DFT results

Formula & Case & Method & Remark & Result \\
\hline
(111) surface of silicon with one F atop every top-layer Si atom & etch step (*Si)2SiF2 + HF(g) → (*Si)SiF3 + *SiH (HF breaking the Si-Si back bond; once the site has reacted with 1 F2), 1.15 nm² cell & transition-state theory on HSE06-D3(BJ)//r2SCAN+rVV10 & r2SCAN+rVV10 missed its lab check on barriers; an adsorbed atom starts beneath the surface & log10(rate/s⁻¹) per free site, from the gas at 1 Torr and 25 °C -17.4; log10(rate/s⁻¹) per free site, from the gas at 1 Torr and 250 °C -8.8; log10(rate/s⁻¹) per free site, from the gas at 1 Torr and 600 °C -4.2 \\
α-cristobalite SiO2(101) with 4.9 single silanols per nm² & reaction O-HfCl3* + H2Se → O-HfCl2(SeH)* + HCl (co-reactant's ligand exchange; following O-H* + HfCl4 → O-HfCl3* + HCl; the grafted Hf is bonded to one O and one OH of the surface), 1.63 nm² cell & transition-state theory on HSE06-D3(BJ)//r2SCAN+rVV10 & r2SCAN+rVV10 missed its lab check on barriers; a lower path may exist; the products lie above the transition state & log10(rate/s⁻¹) per free site from the gas at 1 Torr, 100 °C -4.4; log10(rate/s⁻¹) per free site from the gas at 1 Torr, 200 °C -3.2; log10(rate/s⁻¹) per free site from the gas at 1 Torr, 300 °C -2.4; log10(rate/s⁻¹) per free site from the gas at 1 Torr, 400 °C -1.8; log k (base 10, s⁻¹) referenced to the adsorbed state, T = 100 °C 0.4; log k (base 10, s⁻¹) referenced to the adsorbed state, T = 200 °C 2.9 \\
Si0.5Ge0.5(100) 2×1 with a single H bonded to each dimer atom & etch step (*Ge)2(*SiH)GeH + H2O(g) → (*Ge)(*SiH)GeH(OH) + *GeH (H2O breaking the Ge-Ge back bond), 1.22 nm² cell & transition-state theory on rev-vdW-DF2//r2SCAN+rVV10 & r2SCAN+rVV10 missed its lab check on barriers; one random arrangement of the alloy & log10(rate/s⁻¹) per free site, from the gas at 1 Torr and 25 °C -19.6; log10(rate/s⁻¹) per free site, from the gas at 1 Torr and 250 °C -10.2; log10(rate/s⁻¹) per free site, from the gas at 1 Torr and 600 °C -5.0; common logarithm of the elementary-step rate constant in s⁻¹ at 25 °C, referenced to the adsorbed state -13.3; common logarithm of the elementary-step rate constant in s⁻¹ at 250 °C, referenced to the adsorbed state -2.9 \\
2×1-reconstructed clean Si(001) & reaction SiH3CH3(g) → SiH2CH3* + H* (dissociative adsorption; SiH2CH3 goes to the C atom and H to the Si atom) at the two atoms of one dimer (bare Si and bare C), 2.36 nm² cell & transition-state theory on rev-vdW-DF2//r2SCAN+rVV10 & r2SCAN+rVV10 missed its lab check on barriers & log10(rate/s⁻¹) per free site from the gas at 1 Torr, 400 °C 2.8; log10(rate/s⁻¹) per free site from the gas at 1 Torr, 600 °C 2.6; log10(rate/s⁻¹) per free site from the gas at 1 Torr, 800 °C 2.5; log10(rate/s⁻¹) per free site from the gas at 1 Torr, 1000 °C 2.5; log k (base 10, s⁻¹) referenced to the adsorbed state, T = 400 °C 10.9; log k (base 10, s⁻¹) referenced to the adsorbed state, T = 600 °C 11.1 \\
2×1-reconstructed clean Ge(001) & reaction SiH2Cl2(g) → SiHCl2* + H* (dissociative adsorption) at neighbouring atoms of two dimers in one row (bare Ge and bare Ge), 2.56 nm² cell & transition-state theory on r2SCAN+rVV10 & this method missed its lab check on barriers & log10(rate/s⁻¹) per free site from the gas at 1 Torr, 300 °C 1.0; log10(rate/s⁻¹) per free site from the gas at 1 Torr, 400 °C 1.0; log10(rate/s⁻¹) per free site from the gas at 1 Torr, 500 °C 1.1; log k (base 10, s⁻¹) referenced to the adsorbed state, T = 300 °C 8.0; log k (base 10, s⁻¹) referenced to the adsorbed state, T = 400 °C 8.6; log k (base 10, s⁻¹) referenced to the adsorbed state, T = 500 °C 9.1 \\
clean Si(001)-2×1, with one P atom in the nearest like top site that isn't bonded to the site & reaction AsH3(g) → AsH2* + H* (dissociative adsorption) at the two atoms of one dimer (bare Si and bare Si), 2.36 nm² cell & transition-state theory on r2SCAN+rVV10 & this method missed its lab check on barriers & log10(rate/s⁻¹) per free site from the gas at 1 Torr, 600 °C 4.4; log10(rate/s⁻¹) per free site from the gas at 1 Torr, 800 °C 4.1; log10(rate/s⁻¹) per free site from the gas at 1 Torr, 1000 °C 3.9 \\